With rev-vdW-DF2, we obtain for Mo2SeTe3 (space group P3m1) (-1.6% uniaxial strain along [0001]) a unit cell dimension a of 3.480 Å, a c of 13.57 Å, a density ρ of 7.625 g/cm3, a mean nearest-neighbour distance of 2.670 Å, a smallest first-neighbour distance of selenium of 2.568 Å and a maximum first-shell Se–neighbour separation r_max of 2.568 Å.
With GGA-PBE, we obtain for ordered Si₁.₅Ge₁.₅N₄ (space group Pm) (+0.5% (001) biaxial strain) a unit cell dimension a of 7.906 Å, a length of lattice vector b of 3.029 Å, a c of 7.885 Å, a density ρ of 4.203 g/cm3, a mean nearest-neighbour distance of 1.774 Å and a smallest first-neighbour distance of germanium of 1.827 Å.